Calculated properties

At the r2SCAN level, the 99Ru Mössbauer resonance in TaRu₃ (space group R3̄m) shows an average isomer shift relative to Ru metal of 0.02 mm/s.
According to r2SCAN, BiPt₃O₈ (space group P6₃mc) has an interband contribution to ε2 at 0.5 eV of 6.4, an interband contribution to ε2 at 0.75 eV of 1.4, an interband contribution to ε2 at 1 eV of 3.6, an interband contribution to ε2 at 1.25 eV of 3.1, an interband contribution to ε2 at 1.5 eV of 3.6 and an interband contribution to ε2 at 2 eV of 1.2.
At the r2SCAN+rVV10 shifted to the HSE06 gap level, In2TeSe2 (space group I41md) shows a long-wavelength limit of the optical refractive index n∞ of 2.51, an ion-clamped dielectric constant of 6.31, a real refractive index (589 nm) of 2.78, a double refraction at long wavelengths of 0.038, a birefringence value (Δn) at λ = 589 nm of 0.021 and a threshold energy for direct absorption of 1 per micrometer of 2.24 eV.
At the r2SCAN+rVV10 level, SbSiTe₃ (space group R3̄) shows a band-gap shift per unit pressure of -124 meV/GPa, a theoretical hydrostatic deformation potential of the gap (dE_g/dlnV) of 2.70 eV, a theoretical derivative of the smallest direct gap with respect to ln V of 3.08 eV and a bulk modulus of 21.8 GPa.
At the r2SCAN+rVV10 level, ScSnTe₃ (space group P2₁/m) shows an interband contribution to ε2 at 3 eV of 11 and an interband contribution to ε2 at 5 eV of 9.3.
At the r2SCAN level, HfTi₅C₃ (space group C2/m) shows a ρ × λ (worst axis) of 18.8 ×10⁻¹⁶ Ω m².
According to r2SCAN, La2Ag3InAl4 (space group P-4m2) has a N_5d(EF) of La in states/(eV·La atom) of 0.79, a N_4f(EF) of La in states/(eV·La atom) of 0.073, a N_4d(EF) of Ag in states/(eV·Ag atom) of 0.061, a N_5s(EF) of In in states/(eV·In atom) of 0.022, a N_5p(EF) of In in states/(eV·In atom) of 0.20 and a N_3p(EF) of Al in states/(eV·Al atom) of 0.32.
At the r2SCAN level, Y₂CuGa₂ (space group C2/m) shows a hyperbolic bandwidth of 0.00 eV and an average interband dielectric loss factor ε″ over the 800–2500 nm band of 35.
At the r2SCAN level, SrNiP (space group Cmce) shows a Ni–P nearest-neighbor distance of 2.13 angstrom and a Sr–Ni nearest-neighbor distance of 3.11 angstrom.
At the r2SCAN level, La₆Mg₂₃C (space group Fm3̄m) shows a bulk modulus of 41 GPa.
According to r2SCAN, Cr₂ZnN (space group R3m) has a Cr–N nearest-neighbor distance of 2.01 angstrom and a Cr–Zn nearest-neighbor distance of 2.71 angstrom.
At the r2SCAN level, MgAu₅Zn₄ (space group P4/mmm) (remark: metallic, and in good metals electrons carry most of the heat) shows a K/μ of 4.59, a vl of 3.48 km s⁻¹, a S-wave velocity VS of 1.43 km s⁻¹, an average acoustic velocity of 1.62 km s⁻¹, a θ_Debye of 191 K and a κph,min of 0.56 W/m·K.
According to r2SCAN+rVV10 shifted to the HSE06 gap, C₈H₁₀O₄ (space group P1̄) has a refractive index n for 589 nm light polarised at 32° to the c axis of 1.56, a refractive index at 589 nm for light polarized at 48° to b of 1.61 and a n(589 nm) at 20° from the a axis of 1.76.
According to r2SCAN, WNi₆Al (space group P4/mmm) has a density of states at the Fermi energy including spin-orbit interaction of 0.77 per eV per atom and a cohesive energy with SOC of 5.05 eV per atom.
According to r2SCAN+U, Pu₄Cl₅F₄ (space group I4/m) has an EFG Vzz (F) of -3.35 ×10²¹ V/m² and an asymmetry parameter of the electric field gradient at F of 0.20.
According to r2SCAN, La₂Pt₉Al (space group Cmmm) has a shear modulus G of 68.2 GPa, an elastic modulus of 182 GPa, a Poisson's ratio σ of 0.33, a density of 15.4 g/cm3, a bulk modulus of 183 GPa and a universal anisotropy index (5G_V/GR + KV/KR − 6) of 0.26.